We ran rMS-RPBEl on FeSi (Pm3̄m) and found that its volume is 10.3 Å³/atom.
When Sn substituting for Mg in MgAlB4 (P6/mmm) (1 in 4) is calculated with r2SCAN meta-GGA (remark: doubtful), the energy of substitution is 3.37 eV.
When a (110) slab of MgRhPdZn (F4̄3m) (t_film = 6.4 Å) is calculated with HSE06 hybrid DFT (remark: doubtful), the work function is 4.35 eV.
When a substitutional Ir impurity (Ir_Sn) in α-Sn (Fd3̄m) (1 out of 32) is calculated with OFR2 (remark: doubtful: it includes the strain energy of another functional's geometry), the energy of substitution is 1.35 eV.